First-principles data

formula; space group; case; experiment; functional; result
orthorhombic KLaSi(CN2)4; No. 18; -; -; DFT (r2SCAN); "density 2.44 g/cm³; energy above competing phases 27 meV/atom; cohesive energy 5.83 eV/atom"
Bi2MnScO6; C2/c; -; -; DFT (r2SCAN); "density 7.83 g/cm³; energy above competing phases 42 meV/atom; cohesive energy 4.99 eV/atom"
tetragonal Ag2MgGeSe4; No. 82; -; -; DFT (r2SCAN); "density 5.05 g/cm³; energy above competing phases 11 meV/atom; cohesive energy 3.23 eV/atom"
trigonal BaAg2SnS4; No. 152; -; BaAg2SnS4 (orthorhombic, I222): density = 5.022 g/cm³ (X-ray density); DFT (r2SCAN); "density 4.77 g/cm³; energy above competing phases 13 meV/atom; cohesive energy 3.76 eV/atom"
monoclinic Ba2SrMoO6; No. 14; -; -; DFT (r2SCAN); "density 5.83 g/cm³; energy above competing phases -16 meV/atom; cohesive energy 5.72 eV/atom"
tetragonal MnFe3Al4; No. 123; spin polarisation off; -; DFT (r2SCAN); "density 5.90 g/cm³; cohesive energy 3.96 eV/atom; states at Fermi level 1.382 per eV per atom"
Mg3Bi2; Ia-3; -; Mg3Bi2 (hexagonal, P-3m1): density = 5.94 g/cm³; DFT (r2SCAN); "density 5.19 g/cm³; energy above competing phases -92 meV/atom; cohesive energy 2.26 eV/atom"
CaCuSn3; Cmmm; -; -; r²SCAN+rVV10; "density 6.21 g/cm³; energy above competing phases 15 meV/atom; cohesive energy 3.68 eV/atom; states at Fermi level 0.31 per eV per atom"
L21 ScPt2Sn; -; -; -; DFT (r2SCAN); "density 12.98 g/cm³; energy above competing phases 97 meV/atom; cohesive energy 5.59 eV/atom; states at Fermi level 0.47 per eV per atom"
monoclinic AgCd2GaTe2S2; No. 8; -; -; r²SCAN+rVV10; "density 5.18 g/cm³; energy above competing phases 147 meV/atom; cohesive energy 2.93 eV/atom"
monoclinic TiNb2C2; No. 15; -; -; r²SCAN+rVV10; "density 6.69 g/cm³; energy above competing phases 56 meV/atom; cohesive energy 7.49 eV/atom; states at Fermi level 0.66 per eV per atom"
cubic Pd2AuHg; No. 225; -; -; DFT (r2SCAN); "density 15.03 g/cm³; energy above competing phases -14 meV/atom; cohesive energy 3.23 eV/atom; states at Fermi level 0.30 per eV per atom"
orthorhombic Co5Ni7; No. 65; -; -; DFT (r2SCAN); "density 9.22 g/cm³; energy above competing phases 19 meV/atom; cohesive energy 4.69 eV/atom; states at Fermi level 0.80 per eV per atom"
α-BaZn2As2; No. 62; -; -; DFT (r2SCAN); "density 5.99 g/cm³; energy above competing phases -113 meV/atom; cohesive energy 2.98 eV/atom"
monoclinic Li5NbO5; No. 15; -; -; DFT (r2SCAN); "density 3.04 g/cm³; cohesive energy 5.01 eV/atom"
tetragonal GaGe2Sb; No. 122; -; -; r²SCAN+rVV10; "density 5.44 g/cm³; energy above competing phases 111 meV/atom; cohesive energy 3.48 eV/atom"